Calculated properties

Q: What does DFT-r2SCAN give for the (10-11) surface of C40 TaSi2 in P6422?
A: The work function is 4.66 eV.
Experiment gives TaSi2 (P6222) a work function of 4.71 eV (298 K).

Q: What does r2SCAN+rVV10 give for the (001) surface of Bi4Cu8O4S7 in I4/mmm?
A: The work function is 6.31 eV.

Task: estimate the r2SCAN+rVV10 result for NiNdSi(0 0 1) surface in P4/nmm, no. 129 (spin-paired calculation).
Answer: work function 2.50 eV

Task: estimate the DFT-r2SCAN result for W$_{8}$Ta$_{3}$N$_{18}$(1 0 0) surface in Amm2, no. 38.
Answer: work function 6.89 eV